Calculated properties

a-In-Zn-O (cation ratio In:Zn = 1:2), In atom (bonded to 5 O; 3.94 Å from the defect) at an O vacancy holding one H (charge -1; as H on metal; the missing O was bonded to 3 Zn; nearest metals Zn at 1.7 Å, Zn at 1.7 Å, Zn at 2.8 Å, Zn at 3.1 Å and In at 3.1 Å) by LAK on r2SCAN geometries (remark: such values missed their lab check, which had only other elements; a learned potential made the glass; it may ionize in a larger cell; metals trap two of the electrons, and in HSE06 such forms are almost never as stable as charge +1; includes a lasting rearrangement of the glass) => C_Q(¹¹⁵In) 319 MHz
amorphous indium gallium zinc oxide with an atomic ratio of In:Ga:Zn = 3:1:1, In atom (bonded to 6 O; 4.00 Å from the defect) at an O vacancy holding one H (charge -1; as H on metal; the missing O was bonded to 2 In, 1 Ga and 1 Zn; nearest metals Zn at 2.0 Å, Ga at 2.1 Å, In at 2.3 Å, In at 2.5 Å and In at 3.2 Å) by r2SCAN (remark: such values missed their lab check, which had only other elements; a learned potential made the glass; it may ionize in a larger cell; metals trap two of the electrons, and in HSE06 such forms are almost never as stable as charge +1; the sign means little, as η is near 1) => C_Q(¹¹⁵In) -277 MHz, η<sub>Q</sub> 0.97
amorphous In-Ga oxide (In:Ga = 2:1), In atom (bonded to 7 O; 2.73 Å from the defect) at interstitial H (charge +1; as a hydroxyl; nearest metals In at 2.5 Å, In at 2.6 Å, In at 2.7 Å, In at 2.7 Å and Ga at 3.2 Å) by HSE06 on r2SCAN geometries (remark: such values missed their lab check, which had only other elements; a learned potential made the glass) => C_Q(¹¹⁵In) -132 MHz
a-In-Ga-O (cation ratio In:Ga = 1:2), In atom (bonded to 5 O; 3.35 Å from the defect) at interstitial H (charge +1; as a hydroxyl; nearest metals Ga at 2.4 Å, In at 2.6 Å, In at 2.7 Å, In at 2.9 Å and Ga at 3.1 Å) by HSE06 on r2SCAN geometries (remark: such values missed their lab check, which had only other elements; a learned potential made the glass) => C_Q(¹¹⁵In) 370 MHz
In<sub>2</sub>O<sub>3</sub> in the amorphous state, In atom (bonded to 5 O; to 6 O without the defect; 2.33 Å from the defect) at an O vacancy (charge 0; the missing O was bonded to 3 In; nearest metals In at 1.9 Å, In at 2.0 Å, In at 2.3 Å, In at 2.5 Å and In at 3.4 Å) by LAK on r2SCAN geometries (remark: such values missed their lab check, which had only other elements; a learned potential made the glass; it may ionize in a larger cell; includes a lasting rearrangement of the glass; the sign means little, as η is near 1) => C_Q(¹¹⁵In) 204 MHz
a-In-Zn-O (cation ratio In:Zn = 5:1), In atom (bonded to 5 O; 3.83 Å from the defect) at an O vacancy (charge +2; the missing O was bonded to 4 In; nearest metals In at 2.1 Å, In at 2.4 Å, In at 2.6 Å, In at 3.1 Å and In at 3.1 Å) by HSE06 on r2SCAN geometries (remark: such values missed their lab check, which had only other elements; a learned potential made the glass; the sign means little, as η is near 1) => C_Q(¹¹⁵In) -216 MHz
amorphous indium gallium zinc oxide with an atomic ratio of In:Ga:Zn = 1:2:1, In atom (bonded to 6 O at 2.11 to 2.22 Å), defect-free, quenched sample 8 by r2SCAN (remark: such values missed their lab check, which had only other elements; a learned potential made the glass) => C_Q(¹¹⁵In) -88 MHz, η<sub>Q</sub> 0.15
amorphous indium gallium zinc oxide with an atomic ratio of In:Ga:Zn = 5:1:3, In atom (with a share of the trapped electrons; neighbours O at 2.15, 2.26, 2.27, 2.31 and 2.49 Å; nearest metal Zn at 2.87 Å; 2.91 Å from the defect) at interstitial H (charge -1; as a hydroxyl; nearest metals Zn at 2.3 Å, Zn at 2.4 Å, In at 2.5 Å, Zn at 2.7 Å and Ga at 2.8 Å) by LAK on r2SCAN geometries (remark: such values missed their lab check, which had only other elements; a learned potential made the glass; the structure isn't a minimum in HSE06; it may ionize in a larger cell; metals trap two of the electrons, and in HSE06 such forms are almost never as stable as charge +1; includes a lasting rearrangement of the glass; the sign means little, as η is near 1) => C_Q(¹¹⁵In) -247 MHz, η<sub>Q</sub> 0.94
amorphous indium gallium zinc oxide with an atomic ratio of In:Ga:Zn = 10:1:1, In atom (bonded to 6 O at 2.08 to 2.46 Å), defect-free, quenched sample 7 by HSE06 on r2SCAN geometries (remark: such values missed their lab check, which had only other elements; a learned potential made the glass) => C_Q(¹¹⁵In) -246 MHz
amorphous InGaZnO<sub>4</sub> cooled from the melt at 3 K/ps, In atom (bonded to 5 O; 2.84 Å from the defect) at an O vacancy holding two H (charge +2; as one H on metal and a hydroxyl; the missing O was bonded to 2 In and 2 Zn; nearest metals In at 2.1 Å, In at 2.1 Å, Zn at 2.2 Å, Zn at 2.5 Å and Ga at 3.4 Å) by r2SCAN (remark: such values missed their lab check, which had only other elements; a learned potential made the glass) => C_Q(¹¹⁵In) 265 MHz, η<sub>Q</sub> 0.06
amorphous indium gallium zinc oxide with an atomic ratio of In:Ga:Zn = 4:1:1, In atom (bonded to 5 O and 1 H; to 5 O without the defect; 1.95 Å from the defect) at an O vacancy with one H 2.6 Å away (charge -1; as H on metal; the missing O was bonded to 3 In and 1 Zn; the metals nearest to the vacant site are Ga at 1.7 Å, In at 1.7 Å, In at 2.5 Å, In at 2.9 Å and Zn at 3.2 Å) by r2SCAN (remark: such values missed their lab check, which had only other elements; a learned potential made the glass; metals trap two of the electrons, and in HSE06 such forms are almost never as stable as charge +1) => C_Q(¹¹⁵In) 193 MHz, η<sub>Q</sub> 0.69
a-In-Zn-O (cation ratio In:Zn = 2:1), In atom (bonded to 6 O; 3.93 Å from the defect) at an O vacancy (charge 0; the missing O was bonded to 3 In; nearest metals In at 1.7 Å, In at 2.1 Å, In at 3.4 Å, In at 3.6 Å and In at 3.8 Å) by HSE06 on r2SCAN geometries (remark: such values missed their lab check, which had only other elements; a learned potential made the glass; it may ionize in a larger cell) => C_Q(¹¹⁵In) -202 MHz